Computed values

* amorphous indium gallium oxide with an atomic In:Ga ratio of 1:1, O atom (neighbours Ga at 1.85 Å (which has 4 O), In at 2.10 Å (5 O), In at 2.18 Å (6 O); 3.98 Å from the defect) at an O vacancy (charge +2; the missing O was bonded to 3 Ga; nearest metals Ga at 2.0 Å, Ga at 2.2 Å, Ga at 2.3 Å, Ga at 3.2 Å and In at 3.5 Å): LAK on r²SCAN geometries (remark: such values missed their lab check; a learned potential made the glass) ¹⁷O quadrupolar coupling constant C_Q 6.01 MHz, EFG asymmetry parameter η 0.39